Calculated properties

| formula | symmetry | case | theory | result |
|---|---|---|---|---|
| ScInAlN3 | #156 | - | PBEsol | formation energy per atom -1.0 eV/atom |
| ScAlN2 | #166 | (11-20) face, film thickness 4.6 Å | SCAN | EA 3.6 eV |